First-principles data

r²SCAN run on Pd2Au2H (space group I4/mmm) finished: net spin moment = 0.00 Bohr magnetons per atom
G₀W₀@PBEsol run on TlSb2O6 (space group P-31m), start: PBEsol finished: quasiparticle renormalization factor Z at E_F from G₀W₀ on top of PBEsol = 0.58, G0W0/PBEsol relative band narrowing at E_F = -9 %, G0W0 occupied bandwidth (PBEsol starting point) = 11.67 eV
GGA-PBEsol run on DyCuAl3 (space group I4mm) finished: formation energy = -0.44 eV per atom
r²SCAN run on La3Ni2N3 (space group I4/mmm) finished: formation energy = -1.12 eV per atom